Within r²SCAN+U, V$_3$O$_{10}$As (P$\bar{1}$, #2) is found to have a V/N of 14.1 Å³ per atom. Within r²SCAN+rVV10, MnZnO$_3$ (R$\bar{3}$, #148) is found to have a V/N of 9.6 Å³ per atom.